Simulation summary

Crystal, Case, Functional, Remark, Result
Al(C2H5)2* on Al-terminated Al3Ta(110), -, optB88-vdW//rev-vdW-DF2, the same calculation in rev-vdW-DF2 missed its lab check, "formation energy relative to Al(s), CH4(g) and H2(g) 1.96 eV"
Mo(EtCp) adsorbed on Mo(110), -, rev-vdW-DF2, this method missed its lab check, "formation energy relative to Mo(s), CH4(g) and H2(g) 5.65 eV"
CCCCC adsorbed on Ir(111), -, rev-vdW-DF2, this method missed its lab check, formation energy with CH4(g) and H2(g) as reference states 8.87 eV
Al(CH3)Cp adsorbed on Al/Ni-terminated NiAl(110), -, RPBE//rev-vdW-DF2, the same calculation in rev-vdW-DF2 missed its lab check, "formation energy relative to Al(s), CH4(g) and H2(g) 6.95 eV"
Ni(CH3N(CH3)CH2CHN(CH3)CH3) fragment adsorbed on the (111) surface of nickel, -, rev-vdW-DF2, this method missed its lab check, "ΔE_form (ref. Ni(s), CH4(g), NH3(g), H2(g)) 5.36 eV"
Ni/Si-terminated NiSi(111) with adsorbed BN, -, r2SCAN+rVV10//rev-vdW-DF2, the same calculation in rev-vdW-DF2 missed its lab check, "ΔE_form with BH3, NH3 and H2 gases as the energy reference -1.27 eV"
interstitial N2 in amorphous InGaZnO_x (In:Ga:Zn = 1:1:4), "EF = E_CBM, with respect to N2(g), site bordering a void, geometry at charge 0: N2 molecule, one N with d(N–Zn) = 2.44 Å, the other without metal bonds", DFT-r2SCAN, a learned potential made the glass; not checked against measurements; without dispersion; one site in one model, "defect formation energy, q = 0 0.78 eV"
hydrogen interstitial in low-density a-InGaZnO4 with a density of 4.75 g cm⁻³, "mean over 3 sites with 1 In + 1 Zn around the site, Fermi level at the conduction band minimum, against ½H2", DFT-HSE06, a learned potential made the glass; not checked against measurements, "E_f (q = -1, hydride only at q = -1) 0.73 eV"
CH3NH* on Si-terminated TaSi2(10-12), -, r2SCAN+rVV10//rev-vdW-DF2, the same calculation in rev-vdW-DF2 missed its lab check, "ΔE_form with CH4, NH3 and H2 gases as the energy reference -0.40 eV"
interstitial O2 in amorphous InGaZnO_x (In:Ga:Zn = 4:2:3), "at a site beside a void where it rests at charge 0 as a triplet O2 molecule, with O bonded to In at 2.51 Å, In at 2.64 Å, and O bonded to no metal, Fermi level at the conduction band minimum, against O2 gas", DFT-HSE06, "a learned potential made the glass; not checked against measurements, and a related check on crystals missed; without dispersion; one site in one model", "defect formation energy, q = 0 1.92 eV; defect formation energy, q = -1 1.17 eV; defect formation energy, q = -2 1.00 eV"
Mo(NH2)(CO)5 adsorbed on Mo/N-terminated β-Mo2N(001), -, RPBE//rev-vdW-DF2, the same calculation in rev-vdW-DF2 missed its lab check, "formation energy E_f with respect to solid molybdenum and gaseous CH4, H2O, NH3 and H2 8.81 eV"
NH* on Rh(111) at a NH precoverage of 6.0 nm⁻², cell cross-section 1.01 nm^2, rev-vdW-DF2, this method missed its lab check on clean surfaces, "formation energy with NH3(g) and H2(g) as reference states 0.43 eV; E_ads − E_ads(clean surface), positive if weaker 0.68 eV"